Calculated properties

Ge2 Mo1 Si2 W1 (Amm2, No. 38) | PET-MAD-S 1.6 (machine-learned potential) | bulk modulus: 184 GPa
Pd1 Sb1 Ti6 (Pm-3, No. 200) | GGA-PBEsol | bulk modulus: 138 GPa
Cu8In (I4/mmm) | GGA-PBEsol | bulk modulus: 150 GPa
Ag1 B2 Ba1 S6 Sr1 (Cm, No. 8) | PET-OMAD-S (machine-learned potential) | bulk modulus: 41 GPa
Pb6 S2 Se3 Te1 (Cm, No. 8) | r²SCAN | bulk modulus: 43 GPa
Ga2 Ge2 La1 (P-3m1, No. 164) | PET-OMat-S (machine-learned potential) | bulk modulus: 59 GPa
Y3Ag2In (P4/mmm) | GGA-PBEsol | bulk modulus: 71 GPa
As1 La2 P1 Pd1 Pt1 (Cm, No. 8) | MACE-MPA-0 (machine-learned potential) | bulk modulus: 99 GPa
Cl5 I1 Li4 Tl2 (I-42m, No. 121) | HSE06 | bulk modulus: 18 GPa
Ge4 Ir1 Ni4 Pd1 Si2 (I4mm, No. 107) | HSE06 | bulk modulus: 159 GPa
Hf5 N7 Nb1 Ti1 (R3m, No. 160) | PET-MAD-S 1.6 (machine-learned potential) | bulk modulus: 231 GPa
C1 Cl2 N2 Pb2 (C2/m, No. 12) | r²SCAN | bulk modulus: 40 GPa
Au1 Bi1 In1 (C2/m, No. 12) | r²SCAN | bulk modulus: 53 GPa
Al3 Ga1 Mn3 O12 Y1 (R-3, No. 148) | r²SCAN (remark: not the ground state) | bulk modulus: 229 GPa
K2PdSSe (Cm) | MACE-MPA-0+D3(BJ) (machine-learned potential) | bulk modulus: 33 GPa
Al4 Cu2 Ti1 (R3m, No. 160) | EAM (force field) | bulk modulus: 80 GPa